MgSiPAs (Cc)
functional: HSE06
formation energy: -0.45 eV per atom

V$_6$AlSn (Pm-3), aluminum-site gallium (Ga$_{\mathrm{Al}}$), substitution level 1/4
functional: r2SCAN
lattice constant a: 4.858 Å
mean distance from the doped site to its 12 nearest neighbours: 2.679 Å
change in volume per atom: -0.172 %

La$_8$Ir$_3$Te$_4$Se (R-3m)
functional: PBEsol
density of states within about 0.4 eV of the Fermi level: 0.699 states/eV per atom

Sc$_2$IrNi$_3$ (R-3m)
functional: SOGGA
calculated band gap: 0.00 eV

YMnAu$_4$, (110) film, approximately 8 Å thick, with Pd on the outermost Au sites
functional: PBEsol
density of states within about 0.2 eV of the Fermi level: 0.493 states/eV per atom
spin polarisation near the Fermi level: -14.54 %
largest spin moment on one atom: 4.153 μB

FeCo2Si (Fm-3m)
functional: PET-OMat-S (machine-learned potential)
volume: 11.1 Å³ per atom

Mg$_4$Co (C2/c)
functional: HISS
density of states within about 0.2 eV of the Fermi level: 0.310 states/eV per atom
spin polarisation near the Fermi level: -9.85 %
largest spin moment on one atom: 1.841 μB

TaFeGe (P6$_3$mc)
functional: r2SCAN
volume: 14.7 Å³ per atom

tetragonal SrTiO3 (I4/mcm), Bi substituting for Ti, 1 in 8
functional: r2SCAN
remark: doubtful
net spin moment of the cell: 0.111 μB
largest spin moment on one atom: 0.019 μB

PbCdSnTe$_3$ (P1), neutral vacancy on the cadmium sublattice (V$_{\mathrm{Cd}}$) (site 1 of 2), simulation box of 36 atoms
functional: PBEsol
mean outward shift of the defect site's first shell of neighbours: 0.112 Å
largest shift of a host atom: 0.184 Å

SnGeSi (P-3m1), neutral Sn-on-Si antisite, 24-atom cell, from the pure elements
functional: WC
remark: doubtful: it includes the strain energy of another functional's geometry
formation energy: 0.07 eV

Heusler TiPd2Sn (Fm-3m)
functional: PBEsol
density of states within about 0.2 eV of the Fermi level: 0.620 states/eV per atom
mean Fermi velocity: 3.391 10⁵ m/s